r²SCAN run on ScNi4Pt (Cmmm) (remark: doubtful: the cell and its end members may not have kept one structure) finished: ΔH_mix relative to ScNi5 (P6/mmm) and ScPt5 (P6/mmm) = -58.22 meV per atom
vdW-DF3-opt2 run on YC (C2/m), neutral Y vacancy (5-fold site), 24-atom cell finished: D(E) averaged from about 0.4 eV below to about 0.4 eV above E_F = 0.543 states/eV per atom
PBEsol run on Pb4SO7 (#146) finished: atomic volume = 13.8 Å^3/atom
PBEsol run on Sn2AlPt9 (#123), Ni_Pt (site 3 of 4), substituted fraction x = 1/36 finished: substitution energy = 0.20 eV
HSE06 run on K2RbH2F(110) (#139), t_film = 5.6 Å finished: calculated E_g^dir = 3.714 eV
PBEsol run on ReSrO3(110) (#12), t_film = 15.6 Å finished: ionisation energy = 3.45 eV
PBEsol run on Ir4Zr3 (#148), Pt_Ir (14-fold site), substituted fraction x = 1/16 finished: substitution energy = -0.62 eV
HISS run on NaSO4(001) (#2), t_film = 5.8 Å finished: calculated E_g^dir = 7.945 eV
PET-OMAD-S (machine-learned potential) run on Ga2PSb (#31) finished: atomic volume = 23.9 Å^3/atom
PBEsol run on Nb3Sr4O10 (#139), Y_Sr (9-fold site), substituted fraction x = 1/8 finished: D(E) averaged from about 0.4 eV below to about 0.4 eV above E_F = 0.277 states/eV per atom
HSE06 run on Mn2Co21B6 (Fm-3m), Al substituting for B, 1 in 6 (remark: doubtful: it includes the strain energy of another functional's geometry) finished: substitution energy = 1.43 eV
r²SCAN run on AgBa4Ge(001) (#15), t_film = 12.3 Å finished: D(E) averaged from about 0.2 eV below to about 0.2 eV above E_F = 0.967 states/eV per atom
r²SCAN run on ZnPd6W (#123) finished: cell length a = 3.887 Å, c = 7.776 Å
LDA run on Zr4AsS5 (#12) finished: D(E) averaged from about 0.4 eV below to about 0.4 eV above E_F = 0.435 states/eV per atom
HSE06 run on Ag2Au2ZrScMg2 (#115) finished: D(E) averaged from about 0.4 eV below to about 0.4 eV above E_F = 0.426 states/eV per atom
PBEsol run on D019 Co3Mo (#194), Ge_Co, substituted fraction x = 1/18 finished: substitution energy = 0.07 eV